First-principles data

Calculations on the HfSSe/HfSe2 heterobilayer (HfSSe on top, ordered S-Hf-Se from the bottom) at the midpoint between the AbC AbC and AbC BcA stackings (site order bottom to top, uppercase = anion, coherently strained layers) with rev-vdW-DF2 (remark: not checked against measurements; sensitive to the choice of valence shells) yield an energy relative to AbC AbC stacking of 27.99 meV per unit cell and an interlayer spacing between the facing atomic planes of 3.151 Å.